Computed values

compound	space group	functional	theoretical E_onset − Eg [eV]	lowest photon energy with direct absorption coefficient α_dir ≥ 10 μm⁻¹ [eV]	589 nm absorption coefficient due to k-conserving transitions [per μm]	photovoltaic efficiency limit of a 0.5 μm film from direct optical transitions [%]
barium cobalt neptunium oxide (BaCoNpO₅)	No. 15	r2SCAN+U shifted to the HSE06 gap	0.92	3.70	0.00	1.2
YZnAsO	R-3m	r2SCAN shifted to the HSE06 gap	1.11	3.08	0.20	8.6